Computed values

rev-vdW-DF2 run on the reaction Hf(N(CH3)2)(NH3)(Cp)* → Hf(HN(CH3)2)(NH2)(Cp)* on Hf/N-terminated HfN(100) (remark: this method missed its lab check; only an estimate, as no saddle converged) finished: E_TS − E_IS, with the adsorbed reactant as initial state = 1.31 eV